Calculated properties

Within r2SCAN meta-GGA, MnAl3 (I4/mmm) is found to have a V/N of 14.4 Å3/atom.
A neutral Ag vacancy in AgInTeSe (I212121) was studied in r2SCAN+rVV10, where its vacancy-induced change in total magnetic moment equals 0.00 Bohr magnetons.
Within r2SCAN meta-GGA, MnNi5 (Cmmm) is found to have a V/N of 11.0 Å3/atom.
Within r2SCAN meta-GGA, MgAg5Hg2 (Pbam) is found to have a modulus of rigidity (G) of 24 GPa and a Young's modulus of 66 GPa.
Interstitial H in Zr4C3N (R-3m) was studied in r2SCAN meta-GGA, where its interstitial hydrogen binding energy equals -0.99 eV, its excess volume of the cell with one added H atom over the pristine cell equals 2.3 Å3 and its net cell magnetic moment change ΔM for one added H atom equals 0.00 Bohr magnetons.
Within r2SCAN meta-GGA, ZnAlON (Pmc21) is found to have a formation energy of -1.70 eV atom⁻¹.
Within DFT-LDA, Mg6Cu2In (Immm) is found to have a density of 3.82 g/cm3, an energy above the lowest-energy combination of other phases of 23 meV/atom and an electronic DOS g(EF) of 0.32 per eV per atom.
Rb24CaCd7I40 (I-4m2) was studied in HSEsol, where its V/N equals 43.7 Å3/atom.
Within r2SCAN meta-GGA, Ti2CuSi2(20-1) (C2/m) is found to have a surface energy γ of 1.85 J/m^2.
wolframite-type NiMoO4(111) (P2/c) was studied in r2SCAN meta-GGA, where its surface energy γ equals 0.76 J/m^2.
Within r2SCAN meta-GGA, CdIn2SeS3(010) (Imm2) is found to have a surface energy γ of 0.56 J/m^2.
Ca4Ta6O19(301) (I23) was studied in r2SCAN meta-GGA, where its surface energy γ equals 1.05 J/m^2.
Within r2SCAN meta-GGA, a dilute Sb dopant in HfTi5C5 (C2/m) is found to have a Sb solution enthalpy of 3.75 eV, a solution energy of Sb at the solubility limit of 4.61 eV and a change in supercell volume due to one Sb atom of 4.6 Å3.
Within r2SCAN meta-GGA, Fe2TiAl(331) (Fm-3m) is found to have an E_vac − EF of 4.12 eV.
Hf3AsN(130) (Cmcm) was studied in r2SCAN meta-GGA, where its E_vac − EF equals 3.58 eV.
Ba4As3 (I-43d) was studied in r2SCAN meta-GGA, where its density equals 5.17 g/cm3, its energy above the lowest-energy combination of other phases equals 46 meV/atom, its atomisation energy per atom equals 3.70 eV atom⁻¹ and its electronic DOS g(EF) equals 1.17 per eV per atom.
Within r2SCAN, for its lowest face, LaCu2Sn2 (P4/nmm) is found to have a surface formation energy per unit area of 0.97 J/m^2 and a Φ of 4.04 eV.
V_O⁰ in Bi5TiNbWO15 (C2) was studied in r2SCAN meta-GGA, where its vacancy-induced change in total magnetic moment equals 0.00 Bohr magnetons.
BaCdSe2 (Pnma) was studied in r2SCAN+rVV10, where its density equals 5.73 g/cm3, its energy above the lowest-energy combination of other phases equals 22 meV/atom and its atomisation energy per atom equals 3.80 eV atom⁻¹.
Within r2SCAN meta-GGA, FeCo5Ga4 (R-3m) is found to have a V/N of 11.6 Å3/atom.
Within r2SCAN meta-GGA, the (11-1) surface of Fe3In3Si2 (P-1) (remark: perhaps lowered by a distortion) is found to have a surface energy γ of 0.92 J/m^2.
Within HSE06 hybrid DFT, Ca3In2Cl8 (R-3m) is found to have a calculated electronic band gap of 4.77 eV.
TaGa (P4/mmm) was studied in r2SCAN meta-GGA, where its net magnetic moment μ equals 0.00 μ_B/atom.
Within r2SCAN+rVV10, Zr3CTe (Cmcm) is found to have a net magnetic moment μ of 0.00 μ_B/atom.